Computed values

Hf<sub>4</sub>Cr<sub>3</sub>K<sub>2</sub>Si<sub>3</sub>O<sub>24</sub> (C2) by r²SCAN, of the electrons alone, at long wavelengths → optical refractive index 1.839, birefringence δ 0.044